| Compound | Space group | Case | Method | Electron work function [eV] |
|---|---|---|---|---|
| Pt2Mo-type VNi2 | Immm | (001) surface, 14.8 Å film | DFT (PBEsol) | 4.48 |